Relaxed structures from a DFT study of interstitial H near the interface of amorphous Al2O3 on ZnO(11-20)

They can include metastable forms and reference structures, such as a clean host or a free molecule. Learned potentials proposed many of the starting structures, and made any amorphous part.

A periodic cell (Al50HO139Zn64, charge -1), relaxed in r2SCAN:
254
Lattice="11.2082 0 0 0 10.4233 0 0 0 24.4161" pbc="T T T"
Zn 7.493 2.739 0.242
O 3.915 7.195 0.522
O 9.683 1.759 0.591
Zn 3.802 5.194 0.622
O 7.547 10.074 0.599
Zn 9.54 10.232 0.596
O 7.527 4.625 0.744
Zn 1.843 2.64 0.783
O 1.844 4.644 0.77
O 9.445 7.306 0.847
Zn 1.963 7.942 0.772
Zn 7.61 7.952 0.81
O 1.981 9.837 0.845
Zn 3.726 0.101 0.927
O 3.763 2.107 0.863
Zn 9.286 5.268 0.923
O 6.702 2.108 2.205
Zn 6.713 0.155 2.302
Zn 10.326 2.553 2.257
O 4.703 4.681 2.299
Zn 6.609 5.24 2.274
Zn 4.802 7.84 2.25
O 4.858 9.827 2.343
Zn 1.009 0.011 2.373
O 1.022 1.999 2.394
Zn 4.864 2.715 2.4
O 10.385 4.549 2.374
O 1.103 7.209 2.445
O 6.659 7.237 2.362
Zn 10.458 7.843 2.429
O 10.362 9.8 2.36
Zn 1.012 5.256 2.471
O 9.462 1.991 3.937
Zn 7.6 2.652 3.856
O 7.569 4.624 3.929
O 3.893 7.24 3.911
O 7.596 9.819 3.906
Zn 3.889 0.01 3.961
Zn 9.462 0.013 3.976
O 3.889 1.994 3.954
Zn 2.013 2.599 3.984
O 2.003 4.58 4.009
Zn 9.441 5.197 3.994
Zn 3.848 5.263 3.958
O 9.47 7.179 4.005
Zn 7.605 7.835 3.968
Zn 2.027 7.869 4.031
O 2.013 9.838 4.002
O 6.703 1.982 5.513
O 4.806 4.591 5.545
Zn 6.699 0.002 5.55
O 1.082 1.975 5.606
Zn 4.836 2.61 5.565
Zn 10.418 2.588 5.551
O 10.415 4.566 5.587
Zn 1.067 5.203 5.623
Zn 6.676 5.218 5.555
O 1.088 7.183 5.629
O 6.689 7.196 5.599
Zn 4.826 7.823 5.552
Zn 10.422 7.805 5.605
O 4.83 9.797 5.566
O 10.413 9.786 5.59
Zn 1.071 10.422 5.617
Zn 7.654 2.568 7.133
O 7.636 4.546 7.136
O 9.52 1.934 7.188
O 3.908 1.955 7.17
Zn 2.039 2.578 7.22
O 2.025 4.556 7.213
Zn 3.884 5.194 7.172
Zn 9.502 5.164 7.23
O 9.502 7.146 7.219
O 3.902 7.172 7.176
Zn 2.031 7.793 7.247
Zn 7.638 7.787 7.218
O 2.026 9.769 7.212
O 7.64 9.761 7.152
Zn 3.894 10.4 7.186
Zn 9.507 10.378 7.246
O 6.748 1.909 8.762
Zn 10.471 2.515 8.812
Zn 4.886 2.556 8.771
O 4.845 4.536 8.759
O 10.449 4.495 8.821
Zn 6.71 5.16 8.752
Zn 4.852 7.78 8.795
Zn 10.457 7.753 8.826
O 4.851 9.752 8.778
Zn 1.097 10.378 8.844
Zn 6.729 10.352 8.799
O 1.145 1.933 8.855
Zn 1.098 5.137 8.854
O 1.119 7.121 8.868
O 6.718 7.137 8.853
O 10.446 9.728 8.858
Zn 7.737 2.501 10.347
O 7.676 4.478 10.295
O 9.591 1.815 10.435
O 3.987 1.921 10.38
Zn 3.903 5.14 10.366
O 3.945 7.12 10.412
O 9.545 7.052 10.415
O 2.034 9.705 10.413
O 7.7 9.665 10.351
Zn 3.889 10.362 10.394
Zn 2.117 2.529 10.48
O 2.042 4.521 10.451
Zn 9.547 5.059 10.492
Zn 2.073 7.743 10.47
Zn 7.68 7.698 10.481
Zn 9.576 10.241 10.583
O 4.924 9.726 11.946
O 6.802 1.811 11.995
Zn 10.648 2.356 12.02
O 4.929 4.502 11.959
Zn 6.835 5.077 11.989
Zn 6.811 10.209 12.047
O 1.314 1.76 12.122
Zn 4.898 2.469 12.056
O 10.536 4.339 12.061
Zn 10.448 7.567 12.087
Zn 4.866 7.739 12.058
Zn 1.157 5.074 12.195
O 1.209 7.122 12.214
O 6.723 7.057 12.228
O 10.511 9.545 12.227
Zn 1.181 10.213 12.18
O 8.042 4.092 13.084
O 9.192 6.474 13.195
O 8.043 9.253 13.187
O 2.664 9.364 13.198
O 3.729 1.581 13.345
O 2.498 4.16 13.301
O 9.335 1.514 13.383
Al 7.789 2.413 13.375
O 3.743 6.758 13.388
Al 4.043 5.003 13.452
Al 4.131 10.299 13.55
Al 7.836 7.549 13.614
Al 2.26 7.718 13.586
Al 2.186 2.404 13.737
Al 9.671 4.792 13.652
Al 9.566 9.894 13.95
O 0.55 2.867 14.308
O 0.187 5.533 14.356
O 5.502 9.956 14.525
O 11.099 0.211 14.618
O 4.98 4.213 14.68
Al 10.392 1.915 14.85
O 6.829 1.984 14.765
O 9.783 8.265 14.891
O 1.271 8.096 15.04
O 9.531 3.678 15.09
Al 11.059 7.056 15.167
Al 1.256 4.329 15.32
O 7.351 7.316 15.317
Al 6.813 0.274 15.357
O 8.579 0.023 15.489
O 2.463 0.288 15.709
O 2.505 2.93 15.655
Al 0.997 9.817 15.733
O 2.701 5.461 15.758
Al 6.223 3.228 15.884
Al 3.839 4.056 16.073
O 7.01 4.84 16.158
Al 6.171 6.428 16.447
Al 8.819 7.623 16.367
O 10.175 1.796 16.619
O 4.849 7.738 16.626
O 4.694 2.58 16.661
O 10.279 6.602 16.676
Al 3.191 1.5 16.794
Al 10.004 3.558 16.803
O 0.394 4.357 16.902
O 6.424 0.079 17.055
Al 9.466 0.127 17.093
O 4.767 5.21 17.132
Al 3.45 6.504 17.116
O 11.129 9.708 17.238
O 7.26 2.758 17.354
O 8.674 8.818 17.639
Al 5.097 9.286 17.591
O 4.055 0.245 17.811
O 1.798 6.989 17.753
Al 7.449 4.56 17.864
O 7.307 6.623 17.882
Al 0.266 5.984 18.021
O 9.201 4.41 18.147
Al 7.057 1.279 18.23
O 2.156 1.588 18.387
O 8.699 0.745 18.62
H 3.8 8.754 18.729
O 2.826 4.209 18.822
O 4.053 6.596 18.9
Al 7.58 8.112 18.856
Al 0.014 9.026 18.904
Al 2.906 0.095 19.133
Al 1.385 3.07 19.07
Al 4.498 4.889 19.06
O 10.667 7.335 19.122
O 6.138 9.133 19.143
O 6.267 4.318 19.209
Al 2.668 7.651 19.246
O 10.892 2.42 19.373
O 0.411 4.787 19.404
O 1.699 9.23 19.395
Al 9.991 3.977 19.736
O 6.305 1.517 19.9
Al 9.7 1.293 20.07
O 10.418 9.971 20.195
O 8.636 2.815 20.299
Al 5.736 10.31 20.448
Al 6.949 3.215 20.455
O 2.038 6.685 20.522
O 8.123 7.729 20.487
Al 9.791 6.983 20.625
Al 2.321 4.851 20.671
O 3.944 10.382 20.678
O 1.776 3.076 20.857
O 4.161 4.684 20.859
O 9.478 5.255 20.908
O 6.867 4.409 21.806
O 10.975 7.654 21.798
O 6.639 9.675 21.84
O 10.117 1.203 21.975
Al 10.868 9.961 21.964
O 1.366 0.206 22.072
Al 5.262 5.088 22.127
Al 7.074 7.795 22.109
Al 1.643 2.015 22.193
O 5.431 6.857 22.159
Al 1.561 7.119 22.162
Al 3.126 10.154 22.323
O 1.834 5.291 22.401
Al 8.62 4.959 22.482
O 2.909 8.306 22.538
O 3.283 1.62 22.746
O 8.434 6.801 22.803
O 8.764 3.332 23.137
Al 10.103 2.295 23.37
Al 4.547 7.947 23.403
O 0.658 2.815 23.494
O 10.148 9.254 23.456
O 4.65 4.196 23.563
O 10.28 5.345 23.602
Al 10.194 7.384 23.552
O 4.496 9.839 23.577
Al 6.345 10.181 23.608
O 6.109 1.59 23.655
Al 4.543 2.423 23.687
Al 0.823 5.09 23.778
O 6.361 8.274 23.813
O 0.845 7.013 23.934

A periodic cell (Al50HO139Zn64, charge -1), relaxed in r2SCAN:
254
Lattice="11.2082 0 0 0 10.4233 0 0 0 24.4161" pbc="T T T"
Zn 7.585 2.821 0.272
O 7.375 9.882 0.392
O 9.547 1.71 0.551
O 7.529 4.751 0.617
Zn 7.433 7.773 0.603
Zn 9.422 10.168 0.568
O 1.836 4.707 0.743
Zn 3.797 5.249 0.66
O 3.782 7.267 0.674
O 1.972 9.928 0.73
O 3.782 2.223 0.801
Zn 1.828 2.704 0.792
O 9.378 7.376 0.792
Zn 1.869 8.029 0.898
Zn 3.674 0.244 1.034
Zn 9.293 5.345 0.962
O 6.736 2.081 2.066
Zn 6.7 0.112 2.223
Zn 10.296 2.521 2.222
Zn 6.617 5.248 2.237
Zn 0.972 0.026 2.323
O 10.371 4.526 2.326
O 4.718 4.687 2.275
O 6.615 7.247 2.284
O 10.322 9.81 2.281
O 4.834 9.855 2.326
O 0.998 2.008 2.354
Zn 4.905 2.728 2.399
Zn 4.774 7.872 2.387
Zn 10.362 7.86 2.439
Zn 0.984 5.258 2.499
O 1.011 7.215 2.455
Zn 7.581 2.608 3.807
O 7.58 9.8 3.811
O 3.89 1.99 3.898
O 9.444 1.968 3.889
O 7.551 4.584 3.859
Zn 7.573 7.816 3.919
O 1.988 9.824 3.92
Zn 3.865 0.009 3.986
Zn 2.004 2.585 3.965
O 2 4.562 3.986
Zn 3.85 5.235 3.971
Zn 9.427 5.153 3.991
O 9.424 7.136 3.981
O 3.842 7.211 3.952
Zn 9.447 10.418 3.95
Zn 1.982 7.855 4.052
O 6.694 1.945 5.452
Zn 4.83 2.582 5.544
Zn 10.409 2.553 5.515
O 4.807 4.56 5.546
Zn 6.679 5.181 5.521
O 6.676 7.161 5.547
O 10.405 9.745 5.531
O 4.829 9.763 5.541
Zn 6.699 10.388 5.497
O 1.074 1.939 5.564
O 10.414 4.53 5.561
Zn 1.069 5.169 5.628
O 1.059 7.147 5.628
Zn 4.813 7.788 5.584
Zn 10.394 7.764 5.585
Zn 1.062 10.387 5.574
O 9.507 1.899 7.147
Zn 7.64 2.531 7.085
O 7.632 4.511 7.113
O 7.639 9.727 7.102
O 3.905 1.927 7.151
Zn 2.034 2.549 7.169
O 2.03 4.525 7.218
Zn 9.503 5.127 7.209
Zn 3.895 5.157 7.189
O 3.894 7.134 7.196
O 9.49 7.107 7.206
Zn 2.025 7.76 7.231
Zn 7.627 7.75 7.17
O 2.029 9.737 7.164
Zn 9.508 10.343 7.193
Zn 3.897 10.372 7.164
O 6.743 1.888 8.739
Zn 4.888 2.545 8.734
Zn 10.461 2.499 8.747
Zn 6.717 5.134 8.727
Zn 6.739 10.33 8.744
O 1.133 1.91 8.813
O 4.845 4.522 8.808
O 10.459 4.477 8.819
O 6.726 7.111 8.832
Zn 10.465 7.726 8.784
Zn 4.861 7.754 8.786
O 4.862 9.727 8.757
O 10.456 9.703 8.815
Zn 1.107 10.353 8.787
Zn 1.113 5.123 8.852
O 1.125 7.103 8.876
Zn 7.714 2.498 10.311
O 7.678 4.476 10.31
O 7.701 9.661 10.331
Zn 3.917 10.371 10.344
O 9.564 1.808 10.388
O 3.994 1.934 10.381
Zn 2.13 2.558 10.359
Zn 3.932 5.135 10.425
O 3.971 7.115 10.435
O 9.569 7.054 10.417
Zn 2.105 7.738 10.434
Zn 7.704 7.695 10.415
O 2.062 9.705 10.377
O 2.051 4.54 10.496
Zn 9.557 5.063 10.461
Zn 9.577 10.238 10.497
Zn 10.599 2.374 11.916
O 4.946 9.747 11.924
O 1.278 1.8 12.026
O 6.818 1.834 12.027
Zn 4.92 2.508 12.019
Zn 6.832 5.084 11.975
Zn 10.495 7.618 12.039
Zn 4.914 7.749 12.034
Zn 6.842 10.226 12.013
O 10.547 4.34 12.076
O 4.93 4.523 12.094
Zn 1.208 10.226 12.086
Zn 1.175 5.123 12.211
O 6.76 7.067 12.237
O 1.249 7.174 12.248
O 10.534 9.608 12.181
O 8.029 4.143 13.145
O 9.269 6.519 13.212
O 8.088 9.286 13.186
O 2.67 9.452 13.215
O 3.725 1.63 13.337
O 9.35 1.551 13.408
Al 7.788 2.45 13.403
O 2.513 4.185 13.381
O 3.805 6.803 13.413
Al 2.156 2.426 13.495
Al 4.173 10.348 13.492
Al 9.69 4.828 13.631
Al 4.05 5.039 13.606
Al 7.89 7.574 13.551
Al 2.341 7.783 13.57
Al 9.638 9.967 13.862
O 0.272 5.523 14.346
O 0.689 2.845 14.384
O 5.527 10.017 14.491
O 11.153 0.28 14.589
O 6.845 2.014 14.824
Al 10.462 1.968 14.826
O 10.014 8.368 14.783
O 4.948 4.204 14.872
O 9.591 3.715 15.067
Al 11.198 7.071 15.1
O 1.419 8.122 15.091
Al 1.346 4.324 15.333
O 7.579 7.37 15.324
Al 6.829 0.274 15.366
O 8.598 10.387 15.506
O 2.809 5.573 15.69
Al 1.049 9.87 15.69
O 2.495 0.344 15.822
Al 6.207 3.247 15.942
O 2.511 3.051 16.025
Al 9.055 7.879 16.216
Al 3.829 4.171 16.294
O 6.899 4.898 16.266
O 5.026 7.731 16.345
Al 6.385 6.581 16.423
O 10.178 1.844 16.595
O 10.355 6.71 16.611
Al 9.993 3.6 16.785
Al 3.187 1.552 16.907
O 0.37 4.413 16.89
O 4.734 2.713 16.988
Al 3.496 6.754 16.974
O 6.394 0.086 17.069
Al 9.497 0.22 17.07
O 11.136 9.764 17.186
O 7.339 2.791 17.353
O 4.564 5.381 17.512
O 8.763 8.832 17.645
Al 5.075 9.163 17.623
O 1.793 6.834 17.731
O 4.027 0.118 17.933
Al 7.449 4.61 17.933
Al 0.222 5.951 17.96
O 7.22 6.618 18.035
Al 7.063 1.3 18.213
O 9.222 4.486 18.152
O 3.952 7.909 18.443
O 2.189 1.614 18.509
O 8.71 0.77 18.609
Al 7.666 8.143 18.835
Al 11.17 9.08 18.831
O 2.778 4.174 18.898
Al 4.512 4.435 19.028
Al 1.347 3.076 19.114
O 10.757 7.356 19.1
Al 2.41 7.683 19.14
Al 2.882 0.167 19.235
O 6.197 9.116 19.162
O 10.884 2.452 19.329
O 6.287 4.184 19.259
O 1.691 9.271 19.303
O 0.429 4.824 19.433
Al 10.002 4.016 19.746
O 6.341 1.495 19.925
Al 9.727 1.308 20.06
O 10.454 10.009 20.148
O 8.689 2.827 20.308
H 5.398 6.93 20.405
O 8.281 7.873 20.45
Al 5.761 10.287 20.432
Al 7.018 3.152 20.54
O 2.267 6.714 20.519
Al 9.873 7.03 20.619
Al 2.294 4.857 20.67
O 3.973 10.33 20.7
O 4.187 4.736 20.779
O 1.738 3.094 20.905
O 9.502 5.309 20.9
O 5.736 6.821 21.305
O 11.093 7.753 21.734
O 6.924 4.39 21.834
O 10.153 1.195 21.936
O 6.645 9.683 21.88
Al 10.904 9.942 21.922
O 1.418 0.185 22.01
Al 5.35 5.128 22.017
Al 7.146 7.834 21.975
Al 1.636 1.997 22.218
Al 1.633 7.179 22.152
O 1.785 5.352 22.366
Al 3.173 10.2 22.363
Al 8.701 5.01 22.52
O 3.007 8.333 22.57
O 3.32 1.649 22.701
O 8.506 6.888 22.723
O 8.858 3.367 23.104
Al 10.115 2.247 23.369
O 10.135 9.286 23.4
Al 6.319 0.018 23.502
O 6.12 1.778 23.493
O 0.658 2.704 23.528
O 4.619 4.355 23.46
Al 10.2 7.452 23.549
O 6.109 7.652 23.537
Al 4.532 2.567 23.634
O 10.297 5.437 23.591
Al 4.416 8.111 23.687
O 4.575 9.918 23.657
Al 0.833 5.248 23.806
O 0.871 7.118 23.909
